| Formula | Space group | Case | Functional | Remark | Result |
|---|---|---|---|---|---|
| rhombohedral AlLiS<sub>2</sub> | #166 | - | AM05 | - | hole mass (harmonic mean over directions) 0.766 m_e |
| tetragonal ordered Co<sub>4</sub>Si<sub>0.5</sub>Ge<sub>0.5</sub> | #83 | - | PET-OMat-S (machine-learned potential) | - | volume 11 Å³ per atom |
| trigonal PbAgCsF<sub>6</sub> | #149 | in the CsNaPbF<sub>6</sub> lattice | r²SCAN | without LO-TO splitting | highest zone-center phonon frequency 498 cm⁻¹ |
| orthorhombic GaNaSSe | #24 | - | OFR2 | - | calculated smallest direct gap 2.448 eV |
| orthorhombic AlRh | #67 | - | GGA-PBEsol | - | density of states within about 0.2 eV of the Fermi level 0.528 states/eV per atom |
| tetragonal ordered ZnGe<sub>0.5</sub>Si<sub>0.5</sub>As<sub>2</sub> | #121 | - | HISS+SOC | - | calculated band gap 0.6 eV |
| cubic K<sub>3</sub>PS<sub>4</sub> | #217 | - | SOGGA11-X | - | calculated band gap 5.8 eV |
| orthorhombic Cu<sub>2</sub>GeO<sub>3</sub> | #44 | - | HSE06 | doubtful | calculated smallest direct gap 1.432 eV |
| rhombohedral AgCo<sub>3</sub>Ca<sub>2</sub> | #166 | - | PBEsol+DMFT | - | largest lasting moment of a d shell in the paramagnet 0.983 μB; largest instantaneous moment of a d shell 1.604 μB; mass enhancement of the quasiparticles 3.598 |
| cubic CdMnIn<sub>2</sub>F<sub>6</sub> | #225 | - | r²SCAN | not the ground state | mean electron effective mass 0.47 electron masses |
| tetragonal Ga<sub>2</sub>NiV | #123 | - | HSE06 | - | lowest optical phonon at the zone centre (negative if imaginary) 141.4 cm⁻¹ |
| tetragonal In<sub>3</sub>PtLa | #107 | - | optB88-vdW | without LO-TO splitting | highest zone-center phonon frequency 184 cm⁻¹ |